Simulation summary

We ran r2SCAN + one-dimensional multiphonon theory with HSE06 coupling on the Mn_Ga–Sn_Ga pair in GaN (net spin 3 μB at charge +2 and 4 μB at charge +1) (remark: the pair isn't bound at some charges; from an extrapolated curve; other routes probably dominate; such values missed their lab check badly, and real capture can be far faster) and found that its direct MPE electron capture cross section at 300 K (initial charge +2) is 2.1e-22 cm².
We ran r2SCAN + one-dimensional multiphonon theory with HSE06 coupling on Ag_Al in AlN (net spin 1 μB at charge -1 and 0 μB at charge -2) (remark: the carrier changes its orbital on the way; from an extrapolated curve; other routes probably dominate; such values missed their lab check badly, and real capture can be far faster) and found that its hole capture cross-section σp at 300 K via direct multiphonon emission, defect charge q = -2 before capture is 2.5e-18 cm².
We ran HSE06 + one-dimensional multiphonon theory on the V_Hf–V_O pair in monoclinic HfO2 (P2_1/c, No. 14) (on the O site with 3 Hf neighbours at a mean 2.08 Å, net spin 0 μB at charge -2 and 1 μB at charge -3, in a metastable form at charge -2) (remark: such values missed their lab check badly, and real capture can be far faster) and found that its direct MPE electron capture cross section at 300 K (initial charge -2) is 2.3e-19 cm², its direct MPE electron capture cross section at 150 K (initial charge -2) is 1.3e-20 cm², its direct MPE electron capture cross section at 450 K (initial charge -2) is 8.7e-19 cm², its Cn (300 K, direct multiphonon capture, defect charge q = -2 before capture) is 2.2e-12 cm³/s and its thermal activation energy of σn near 300 K, electron capture at q = -2 is 0.09 eV.
When the S_O–V_O pair in monoclinic Ga2O3 (on the O site with 3 Ga neighbours at a mean 1.91 Å and the O site with 3 Ga neighbours at a mean 1.91 Å, net spin 1 μB at charge +1 and 0 μB at charge 0, in a metastable form at charge 0) is calculated with r2SCAN + one-dimensional multiphonon theory with HSE06 coupling (remark: one charge is never the lowest (negative U); the host also self-traps holes; from an extrapolated curve; such values missed their lab check badly, and real capture can be far faster), the hole capture cross-section σp at 300 K via direct multiphonon emission, defect charge q = 0 before capture is 4.4e-16 cm².
We ran r2SCAN + one-dimensional multiphonon theory with HSE06 coupling on V_Ti in rutile TiO2 (net spin 2 μB at charge 0 and 1 μB at charge -1) (remark: one charge is never the lowest (negative U); one vibration describes it poorly; depends on the cell's size; the host also self-traps holes; from an extrapolated curve; other routes probably dominate; such values missed their lab check badly, and real capture can be far faster) and found that its hole capture cross-section σp at 300 K via direct multiphonon emission, defect charge q = -1 before capture is 3.7e-16 cm².
When the Ga_Si–Ga_Si pair in Si (net spin 1 μB at charge -1 and 0 μB at charge -2) is calculated with r2SCAN + one-dimensional multiphonon theory with HSE06 coupling (remark: the pair isn't bound at some charges; from an extrapolated curve; other routes probably dominate; such values missed their lab check badly, and real capture can be far faster), the hole capture cross-section σp at 300 K via direct multiphonon emission, defect charge q = -2 before capture is 8.8e-19 cm².
We ran HISS + one-dimensional multiphonon theory with HSE06 coupling on N_O in θ-Al2O3 (on the O site with 3 Al neighbours at a mean 1.79 Å, net spin 0 μB at charge +1 and 1 μB at charge 0) (remark: a lower electronic state was found; near or past the s-wave limit, so it only shows fast capture; such values missed their lab check badly, and real capture can be far faster) and found that its hole capture cross-section σp at 300 K via direct multiphonon emission, defect charge q = 0 before capture is 2.7e-15 cm².
When the Be_Si–Ti_Si pair in 4H-SiC (P6_3mc, No. 186) (on the hexagonal site of Si and the quasi-cubic site of Si, net spin 2 μB at charge 0 and 1 μB at charge -1) is calculated with HSE06 + one-dimensional multiphonon theory (remark: the spin is unsure; the carrier changes its orbital on the way; from an extrapolated curve; near or past the s-wave limit, so it only shows fast capture; such values missed their lab check badly, and real capture can be far faster), the hole capture cross-section σp at 300 K via direct multiphonon emission, defect charge q = -1 before capture is 5.8e-13 cm², the hole capture cross-section σp at 150 K via direct multiphonon emission, defect charge q = -1 before capture is 1.2e-12 cm², the hole capture cross-section σp at 450 K via direct multiphonon emission, defect charge q = -1 before capture is 3.8e-13 cm², the nonradiative hole capture coefficient at 300 K, direct multiphonon emission, for a centre initially in charge state -1 is 5.3e-06 cm³/s and the Ea of the hole-capture cross-section σp(T) around 300 K (initial charge state q = -1) is -0.03 eV.